First-principles data

SrPbSn2O6 in R3, -1.6% uniaxial strain along [0001] / r²SCAN / lowest ω_opt(Γ) (< 0 if imaginary): 92.43 cm-1 / ⟨ε∞⟩: 4.312 / directionally averaged long-wavelength refractive index: 2.076 / ne − no: -0.023
IrNaCs2Cl6 in Fm-3m, +0.8% axial strain in the [110] direction / vdW-DF3-opt2 / strain energy: 0.176 meV/atom / uniaxial tensile stress (negative in compression): 0.285 GPa
ordered Mg0.5Zn0.5Se in R3m / r²SCAN / cell volume per atom: 24 A^3/atom
Y4S3O4 in Amm2 / r²SCAN+D3(BJ) (remark: without LO-TO splitting) / highest phonon wavenumber at q = 0 (without LO–TO splitting): 572 cm-1
Y2Cl2IBr3 in P1 / PET-OMat-S+D3(BJ) (machine-learned potential) / E_f: -2.3 eV atom⁻¹
baddeleyite-type NbNO in P21/c, +0.5% biaxial strain in the (010) plane / GGA-PBEsol / static relative permittivity: 31
In2GaAlP4 in Pm / DD-PBE0 / computed minimum vertical band gap: 1.638 eV
CdGeIn4O8 in R3m / GGA-PBEsol / lowest ω_opt(Γ) (< 0 if imaginary): 81.02 cm-1
ZnPd5As in P4/mmm, using the Pd5ZnP cell parameters / HSE / computed Eg: 0.0 eV
Au4In2Sn3BiSb2 in I-42m / PET-MAD-S 1.6 (machine-learned potential) / cell volume per atom: 26 A^3/atom
ZnIrTa in Imm2, using the TaIrAu cell parameters / GGA-PBEsol (remark: without LO-TO splitting) / highest phonon wavenumber at q = 0 (without LO–TO splitting): 195 cm-1
Pd2PtMg in P4/mmm, +1% (001) biaxial strain / optPBE-vdW (remark: without LO-TO splitting) / highest phonon wavenumber at q = 0 (without LO–TO splitting): 248 cm-1
BaNaSF in P4/nmm, +1.2% axial strain in the [001] direction / MACE-MPA-0 (machine-learned potential) / cell volume per atom: 23 A^3/atom
rock salt calcium monoselenide in Fm-3m, +1.5% uniaxial deformation along [111], cell otherwise fixed / DD-RSH-CAM / computed minimum vertical band gap: 4.502 eV [experiment: unstrained CaSe (NaCl structure, Fm-3m): smallest direct gap 4.9 eV (2 K, at X)]
CoTi2 in I4/mmm / r²SCAN+SOC / magnetic moment: 0.2 Bohr magnetons per atom
In2ZnTi in P4/mmm, using the ScZnIn2 cell parameters / LDA / computed Eg: 0.0 eV